Calculated properties

crystal & case & method & remark & ²H NMR quadrupolar coupling parameter C_Q [MHz] & quadrupole asymmetry parameter η \\
\hline
amorphous InGaZnO4 of low density (5.53 g/cm³) & H atom (neighbours Ga at 1.54 Å (which has 3 O); nearest O at 2.50 and 2.73 Å) at interstitial H (charge -1; as H on metal; nearest metals Ga at 1.5 Å, Ga at 2.5 Å, Ga at 2.6 Å, Zn at 3.2 Å and Ga at 3.4 Å) & r2SCAN meta-GGA & such values missed their lab check, which had only other elements; a learned potential made the glass; usually not the lowest form at this charge; includes a lasting rearrangement of the glass & 0.086 & 0.08 \\